First-principles data

Compound; Case; Method; Remark; Energy of the segregated solute minus that of the solute on a substitutional site in bulk CoSi2 [eV]
As substituting for Si at the Σ9 (221)[1-10] symmetric tilt grain boundary in fluorite CoSi2; Si-site substitution, d = 0.2 Å from the GB plane, GB area per solute 1.27 nm²; DFT (r2SCAN); not checked against measurements; -0.29